* densified form of amorphous SiO$_2$, reaction Si-O + H2O → Si-OH + H-O of one molecule with one Si-O bond, representative scissile bond of 1.63 Å, attacked Si center 4-fold coordinated by O, departing O 2-fold by Si with a bond angle of 131°: PBE0-D3(BJ) on r2SCAN+rVV10 geometries (remark: the glass is a bond-switching model; the attacked bond doesn't fully break) calculated transition-state band gap at Γ 8.05 eV, calculated cell bandgap at the Γ point after the reaction 7.75 eV
* loss of one Cl atom from adsorbed Al(C$_2$H$_5$)$_3$Cl to the Al/Ni-terminated NiAl(110) surface, leaving Al(C$_2$H$_5$)$_3$* and Cl*: RPBE//rev-vdW-DF2 (remark: only an estimate, as no saddle converged) activation energy from the adsorbed reactant 0.43 eV
* tetragonal ordered Ge$_{0.25}$Si$_{0.75}$ [#115], Ir at the Si position, chemically ordered alloy, 1c position with a first shell of 4 Si at a mean radius of 2.36 Å: r2SCAN with HSE06 band edges (remark: a charge may not be stable; this method missed its lab check) q$_{min}$ (lowest stable charge state) -1 e
* gaseous SiCl4⁻, doublet, anion of: silicon tetrachloride: ωB97X-D3(BJ) smallest silicon–chlorine internuclear separation (central atom to ligand) 2.108 Å, max. central atom-ligand distance d(Si-Cl) 2.250 Å, minimum bond angle θ(Cl–Si–Cl) 97 deg, maximum bond angle θ(Cl-Si-Cl) 157 deg
* gaseous VI4, name: vanadium tetraiodide: ωB97M-V without VV10//ωB97X-D3(BJ) dipole moment 0.00 D
* hydrogen-terminated germanium (111) with one Ge-H bond per top-layer atom, etch step (*Ge)3GeH + HBr(g) → (*Ge)2GeHBr + *GeH (HBr breaking the Ge-Ge back bond), cell area 1.25 nm²: RPBE//r2SCAN+rVV10 (remark: r2SCAN+rVV10 missed its lab check on barriers) activation barrier relative to the adsorbed reactants 1.79 eV, relative TS energy (separated reactants = 0) 1.84 eV, E$_a$ (reverse) 1.11 eV, overall activation energy (maximum energy increase from any state to any subsequent state) 1.84 eV
* pristine Mo(110), reaction C5H7O2* + H2O → Hacac + OH* at a full inhibitor layer of acetylacetone (enol) (bound by Hacac → C5H7O2* + ½ H2; 3.3 per nm²), surface cell area 1.54 nm²: rev-vdW-DF2//r2SCAN+rVV10 (remark: r2SCAN+rVV10 missed its lab check on layers' densities and losses; a higher saddle may lie on the way; includes a rearrangement of the surface; the reference surface relaxed to a lower form) activation energy from the adsorbed state 0.67 eV
* [Hf(C$_2$H$_5$O$_2$)(OH)$_3$(H$_2$O)] dissolved in water, distorted octahedral, singlet, ligand bound by 1 alcohol O and 1 alcohol OH, protonated at coordinated alcohol O; ligand, in any protonation state: ethylene glycol: ωB97M-V/SMD//B3LYP-D4 with no outer waters Wiberg bond order from Hf to the ligand's alcohol O 0.71, Wiberg bond order from Hf to the ligand's alcohol OH 0.29, min. Hf–O(hydroxo) Wiberg bond order (WBO) 0.77, maximum Hf–OH Wiberg bond index 0.82, Wiberg bond index between hafnium and the aqua ligand 0.27
* Si(001)/SiO$_2$/HfO$_2$ stack, Si atom (bonded to 1 H at 1.49 Å, 2 O at 1.62 to 1.63 Å and 1 Si at 2.37 Å; bonded to the added H; 0.1 Å into the Si from the Si/SiO2 interface at the channel's upper face) at interstitial H (charge 0; spin moment 1 μB; 0.2 Å into the Si from the Si/SiO2 interface at the channel's upper face) in a stack: PBEsol ΔSCF on HSE06 geometries (remark: atoms' shifts narrowly missed their lab check; one small model of the interface; the mean of any spin-split line; the frozen core made Si's shifts 12% too large in test molecules) Si 2p chemical shift relative to the same atom in the absence of the defect -0.05 eV
* a-InGaZnO$_4$ (low density, 4.75 g/cc), O atom (bonded to 2 In and 2 Zn; 2.89 Å from the defect) at an O vacancy (charge 0; the missing O was bonded to 2 In, 1 Ga and 1 Zn; nearest metals Zn at 1.8 Å, Ga at 1.9 Å, In at 2.6 Å, In at 2.6 Å and Ga at 3.3 Å): r2SCAN (remark: such values missed their lab check; a learned potential made the glass) nuclear quadrupole coupling constant C_Q of ¹⁷O -2.87 MHz, electric field gradient asymmetry parameter 0.61
* loss of Cl⁻ from TaClBr$_3$ on gas-phase electron attachment to leave neutral TaBr$_3$: ωB97M-V//ωB97X-D3(BJ) (remark: not checked against measurements; a ground state's spin is unsure) thermochemical onset at 0 K 0.88 eV
* Hf(NH$_3$)Br$_3$ on Hf/N-terminated HfN(100): RPBE//rev-vdW-DF2 (remark: the same calculation in rev-vdW-DF2 missed its lab check; the program warned about an electronic state) formation energy taking Hf(s), HBr(g), NH$_3$(g) and H$_2$(g) as the reference states -6.15 eV
* an isolated pair of neutral P and Sn atoms, lowest electronic state found, relative to the separate atoms: scalar-relativistic MP2 (remark: not checked against measurements) two-body interaction energy at 2 Å separation -1.784 eV, two-body interaction energy at 2.2 Å separation -2.521 eV
* layered hexagonal (held flat) GaN with Lu on 25% of the cation sites, stress-free, one quasi-random Ga36Lu12N48 cell: r2SCAN (remark: not checked against measurements) unit-cell parameter a 3.459 Å, c lattice parameter 4.714 Å
* hexagonal vanadium(III) nitride (VN) [#187], bound H–vacancy pair, with the vacancy on the N site,, H coordination: 6 V + 8 N: r2SCAN lowest of the three local vibrational mode energies of H (host atoms fixed) 110 meV, ħω_2 of H in the frozen host (ω$_1$ ≤ ω$_2$ ≤ ω$_3$) 110 meV, energy of the highest of the three local vibrational modes of H in a frozen host lattice 122 meV
* an isolated pair of neutral S and In atoms, lowest electronic state found, relative to the separate atoms: scalar-relativistic LDA (remark: not checked against measurements) two-body interaction energy at 0.25 Å separation 8308.7 eV, two-body interaction energy at 0.3 Å separation 5538.8 eV, two-body interaction energy at 0.35 Å separation 3820.4 eV, two-body interaction energy at 0.4 Å separation 2675.1 eV, two-body interaction energy at 0.5 Å separation 1425.7 eV, two-body interaction energy at 0.6 Å separation 834.9 eV
* amorphous ternary oxide containing indium and gallium in a mole ratio of 3 to 1, Ga atom (bonded to 4 O; 3.96 Å from the defect) at interstitial H (charge +1; as a hydroxyl; nearest metals In at 2.5 Å, In at 2.7 Å, In at 2.7 Å, In at 2.9 Å and In at 3.0 Å): HSE06 on r2SCAN geometries (remark: such values missed their lab check; a learned potential made the glass; includes a lasting rearrangement of the glass) ⁷¹Ga quadrupolar coupling constant C_Q 32.2 MHz
* the gas-phase dissociative electron attachment e⁻ + GeMe3(acac) → GeMe3⁻ + acac, acac: acetylacetonato: r2SCAN-D4//ωB97X-D3(BJ) (remark: not checked against measurements) thermochemical onset at 0 K 2.04 eV
* 4H-SiC/SiO$_2$ heterostructure formed on the polar faces (model no. 4), Si atom (bonded to 1 O at 1.65 Å and 3 C at 1.87 to 1.91 Å; 0.7 Å into the 4H-SiC from the interface at the Si face (0001) of 4H-SiC) in a stack: r2SCAN ΔSCF on HSE06 geometries (remark: atoms' shifts narrowly missed their lab check; one small model of the interface; the frozen core made Si's shifts 12% too large in test molecules) Si 2p core-level shift with respect to the mean binding energy in the 4H-SiC interior 0.64 eV
* amorphous ternary oxide containing indium and gallium in a mole ratio of 1 to 1, Ga atom (bonded to 4 O at 1.79 to 1.83 Å), non-defective cell, melt-quench realization 2: r2SCAN (remark: such values missed their lab check; a learned potential made the glass) ⁷¹Ga quadrupolar coupling constant C_Q 12.4 MHz, electric field gradient asymmetry parameter 0.31
* the reaction SiHBr* → SiBr* + H* on Si-terminated tetragonal WSi2(112): harmonic transition-state theory on r2SCAN+rVV10//rev-vdW-DF2 (remark: the same calculation in rev-vdW-DF2 missed its lab check on barriers; the barrier may be too low, as DFT didn't follow the whole path) log₁₀(k_−1/s⁻¹), reverse step, per site with θ = 1 for each reacting adsorbate, T = 300 °C 5.6
* single gas-phase pair of neutral Ge and Tc atoms, lowest-energy state found, separate α and β spatial orbitals: scalar-relativistic r2SCAN N$_α$ − N$_β$ at R = 0.7 Å 1, N$_α$ − N$_β$ at R = 0.8 Å 1, N$_α$ − N$_β$ at R = 0.9 Å 1, N$_α$ − N$_β$ at R = 1 Å 1, N$_α$ − N$_β$ at R = 1.1 Å 1, N$_α$ − N$_β$ at R = 1.2 Å 1
* wurtzite GaN [P63mc], interstitial Ga, charge +1, atom: Ga with 3 N at 1.90 to 2.10 Å and 6 Ga at 2.25 to 2.71 Å, part of the defect: PBEsol ΔSCF on r2SCAN geometries (remark: such values missed their lab check, which had only other elements) change in gallium 2p binding energy from its perfect-crystal value 0.52 eV
* gaseous Co(SiH3)(CO)3⁺, cation of: tricarbonyl(silyl)cobalt: ωB97M-V//ωB97X-D3(BJ) spin degeneracy of the electronic ground state 2